DFT results

According to r²SCAN on HSE06 geometries, a defect pair of the O vacancy and Y incorporated on the Hf sublattice in o-HfO₂ [Pca2₁] (charge +2, spin 1/2, on the O site with 3 Hf at a mean 2.10 Å, about C1 symmetry, nucleus: Y with 7 O at 2.17 to 2.82 Å, part of the defect, 2.34 Å from the atom with the most spin) (remark: the electron may be partly the host's own; the isotropic part lacks core polarization) has a ⁸⁹Y isotropic hyperfine coupling constant of 1.21 MHz and an A_dip(⁸⁹Y) (A∥ = A_iso + 2A_dip) of -0.65 MHz.

According to rev-vdW-DF2, Al(CH3CH(CH2)CH3)(hfac) adsorbed on Al/Cu-terminated η2-CuAl(001) (axes b < c < a) (hfac: hexafluoroacetylacetonate) has a sum of net atomic Bader charges over the adsorbate of -1.25 e, a ΔΦ_ads at an area of 1.48 nm² per adsorbate of 0.22 eV and a wavenumber of the stiffest harmonic adsorbate mode of 3099 cm-1.